Computed values

Formula; Symmetry; Method; Result
Sr5Ni4Zn; C2/m; r2SCAN meta-GGA; "avg. Bader charge (Sr) 0.94 e; avg. Bader charge (Ni) -1.12 e; avg. Bader charge (Zn) -0.20 e"
TlBiGeS4; #14; r2SCAN+rVV10; "avg. Bader charge (Tl) 0.69 e; avg. Bader charge (Bi) 1.41 e; avg. Bader charge (Ge) 1.40 e; avg. Bader charge (S) -0.87 e"
Pb2GeSbS5; #36; r2SCAN+rVV10; "avg. Bader charge (Pb) 1.11 e; avg. Bader charge (Ge) 1.10 e; avg. Bader charge (Sb) 1.21 e; avg. Bader charge (S) -0.91 e"
CsV2TeO8; #147; r2SCAN meta-GGA; "avg. Bader charge (Cs) 0.92 e; avg. Bader charge (V) 2.24 e; avg. Bader charge (Te) 3.16 e; avg. Bader charge (O) -1.07 e"
NaPb2IO6; #14; r2SCAN meta-GGA; "avg. Bader charge (Na) 0.89 e; avg. Bader charge (Pb) 1.45 e; avg. Bader charge (I) 3.62 e; avg. Bader charge (O) -1.23 e"
SmMoO4Cl; C2/m; r2SCAN meta-GGA; "avg. Bader charge (Sm) 2.29 e; avg. Bader charge (Mo) 2.76 e; avg. Bader charge (O) -1.08 e; avg. Bader charge (Cl) -0.74 e"
SrNiIrCu; R3m; r2SCAN meta-GGA; "avg. Bader charge (Sr) 1.41 e; avg. Bader charge (Ni) -0.22 e; avg. Bader charge (Ir) -1.03 e; avg. Bader charge (Cu) -0.15 e"
Cu6GaAl; #25; r2SCAN meta-GGA; "avg. Bader charge (Cu) -0.31 e; avg. Bader charge (Ga) 0.26 e; avg. Bader charge (Al) 1.60 e"
La2Ni4Cu5; #69; r2SCAN meta-GGA; "avg. Bader charge (La) 1.44 e; avg. Bader charge (Ni) -0.39 e; avg. Bader charge (Cu) -0.26 e"
Sr2Ag3Ga5; #72; r2SCAN meta-GGA; "avg. Bader charge (Sr) 1.40 e; avg. Bader charge (Ag) -0.65 e; avg. Bader charge (Ga) -0.17 e"
BaCuGa2Si; #44; r2SCAN meta-GGA; "avg. Bader charge (Ba) 1.19 e; avg. Bader charge (Cu) -0.24 e; avg. Bader charge (Ga) -0.15 e; avg. Bader charge (Si) -0.64 e"
Ga3Al2; #2; r2SCAN meta-GGA; "avg. Bader charge (Ga) -0.40 e; avg. Bader charge (Al) 0.61 e"